Calculated properties

rutile titanium(IV) oxide (P42/mnm), F_O defect, charge 0, spin 1/2, about Cs symmetry, nucleus: Ti with 6 O at 1.91 to 2.03 Å, 3.54 Å from the atom with the most spin | PBEsol on HSE06 geometries (remark: hardly checked against measurements for such a metal; the orbital term is left out, and may be large) | ⁴⁷Ti anisotropic hyperfine coupling b (A∥ = a + 2b): -0.51 MHz